Within HSE06 ΔSCF on r2SCAN+rVV10 geometries, a surface O atom (bonded to H and Zr, and to Si of the adsorbate; 0.9 Å above the adsorbate-free surface's top heavy atom) beside intact adsorbed SiCl4 on hydroxylated (1̄11) surface of monoclinic ZrO₂ with 4.5 bridging OH groups per nm² (coverage 0.75 × 10¹⁴ cm⁻²) (remark: its lab check passed, but had no case like this; partly dissociated, with a bond stretched by over 18%; a bond of the surface opens) is found to have an O 1s binding energy (referenced to the vacuum level of the adsorbate-free surface, calibrated to one measured line) of 537.27 eV and an O 1s binding energy shift relative to the substrate peak of 2.64 eV.